First-principles data

HSE06 run on CaPdBi2O6 [R3, #146], at the lattice parameters of SrPdBi2O6 finished: calculated smallest direct gap = 2.461 eV
SevenNet-l3i5 (machine-learned potential) run on Ir2CoAl3 [P-3m1, #164] finished: volume = 13.1 Å³ per atom